tetragonal Sc₂VRh₅B₂ (space group P4/mbm, no. 127) by r²SCAN → G 98 GPa, E-modulus 254 GPa
rhombohedral BaTi₄Se₈ (space group R3̄m, no. 166) by r2SCAN+rVV10 → G 22 GPa, E-modulus 56 GPa